Computed values

Sb in Si(001) (strain +0.5%, Δμ_H = −0.385 eV) | VASP (PBE) | surface free energy γ$_s$: 0.650 J m⁻² | chemical potential Δμ at clearing: -0.950 eV | average surface stress f: 0.537 N/m | distance in chemical potential to a phase boundary: 0.25 eV | segregation energy E$_{seg}$: -1.38 eV